Simulation summary

Mn7As4 (space group P-6m2) | PET-OMat-S (machine-learned potential) | shear modulus (VRH average): 39.60 GPa | polycrystalline Young's modulus (Hill): 105.7 GPa | elastic stiffness constant C11: 164.7 GPa | elastic stiffness constant C12: 86.93 GPa | elastic stiffness constant C13: 79.42 GPa | elastic stiffness constant C33: 143.4 GPa
Sc4Y4As4Bi3Sb (space group R3m) | PET-OMat-S (machine-learned potential) | shear modulus (VRH average): 34.82 GPa | polycrystalline Young's modulus (Hill): 88.66 GPa | elastic stiffness constant C11: 105.6 GPa | elastic stiffness constant C12: 36.93 GPa | elastic stiffness constant C13: 50.38 GPa | elastic stiffness constant C33: 100.1 GPa
Y2PdPtGa4Al8 (space group I4/mmm) | MACE-MPA-0 (machine-learned potential) | shear modulus (VRH average): 42.66 GPa | polycrystalline Young's modulus (Hill): 111.1 GPa | highest phonon frequency at q = 0 for the cell used in the calculation: 329.0 cm-1 | alloy formation enthalpy from the P4/mmm parent compounds YPdGa2Al4 and YPtGa2Al4: 1.236 meV per atom | Poisson's ratio νH in the Hill approximation: 0.302 | longitudinal wave velocity of the polycrystalline aggregate: 5.244 km/s
SnAuPd4 (space group C2/m) | PET-OMAD-S (machine-learned potential) | shear modulus (VRH average): 47.04 GPa | polycrystalline Young's modulus (Hill): 129.2 GPa | Poisson's ratio νH in the Hill approximation: 0.374 | longitudinal wave velocity of the polycrystalline aggregate: 4.223 km/s | polycrystalline transverse sound velocity: 1.895 km/s | θD^el: 254.4 K
Hf3P (space group I-4) | PET-OMat-S (machine-learned potential) | shear modulus (VRH average): 72.57 GPa | polycrystalline Young's modulus (Hill): 184.9 GPa | elastic stiffness constant C11: 228.7 GPa | elastic stiffness constant C12: 93.88 GPa | elastic stiffness constant C13: 81.86 GPa | elastic stiffness constant C33: 252.6 GPa
Sn3AuCuAg2Pd5 (space group Cm) | PET-MAD-S 1.6 (machine-learned potential) | shear modulus (VRH average): 23.50 GPa | polycrystalline Young's modulus (Hill): 65.70 GPa | highest phonon frequency at q = 0 for the cell used in the calculation: 179.1 cm-1 | alloy formation enthalpy from the Imm2 parent compounds Pd5Ag2Cu2Sn3 and Pd5Ag2Au2Sn3: 0.992 meV per atom | Poisson's ratio νH in the Hill approximation: 0.398 | longitudinal wave velocity of the polycrystalline aggregate: 3.514 km/s
Ni6Co5Pt (space group Pm) | EAM (force field) | shear modulus (VRH average): 69.42 GPa | polycrystalline Young's modulus (Hill): 184.8 GPa | highest phonon frequency at q = 0 for the cell used in the calculation: 310.8 cm-1 | alloy formation enthalpy from the P2/m parent compounds NiPt and NiCo: -14.68 meV per atom | Poisson's ratio νH in the Hill approximation: 0.331 | longitudinal wave velocity of the polycrystalline aggregate: 5.146 km/s
ordered Mg0.4Cd0.6S0.8Te0.2 (space group I-4m2) | GGA-PBEsol | shear modulus (VRH average): 16.27 GPa | polycrystalline Young's modulus (Hill): 44.40 GPa | elastic stiffness constant C11: 85.49 GPa | elastic stiffness constant C12: 35.74 GPa
Te2P2S (space group C2/m) | PET-OMAD-S+D3(BJ) (machine-learned potential) | shear modulus (VRH average): 30.02 GPa | polycrystalline Young's modulus (Hill): 75.85 GPa | Poisson's ratio νH in the Hill approximation: 0.263
ZnAuLa2Si2 (space group P-6m2) | PET-OMAD-S (machine-learned potential) | shear modulus (VRH average): 43.59 GPa | polycrystalline Young's modulus (Hill): 111.6 GPa | elastic stiffness constant C11: 164.4 GPa | elastic stiffness constant C12: 66.97 GPa | elastic stiffness constant C13: 59.10 GPa | elastic stiffness constant C33: 93.81 GPa
Ga8N2AsP3Sb2 (space group C2) | PET-MAD-S 1.6 (machine-learned potential) | shear modulus (VRH average): 51.47 GPa | polycrystalline Young's modulus (Hill): 127.8 GPa | highest phonon frequency at q = 0 for the cell used in the calculation: 528.0 cm-1 | alloy formation enthalpy from the I-42m parent compounds Ga4NAs2Sb and Ga4NP2Sb: 1.558 meV per atom | Poisson's ratio νH in the Hill approximation: 0.241 | longitudinal wave velocity of the polycrystalline aggregate: 5.333 km/s
In4GaAl3Sb8 (space group Cm) | PET-OMAD-S+D3(BJ) (machine-learned potential) | shear modulus (VRH average): 22.62 GPa | polycrystalline Young's modulus (Hill): 58.96 GPa | Poisson's ratio νH in the Hill approximation: 0.304 | HV (empirical estimate): 3.415 GPa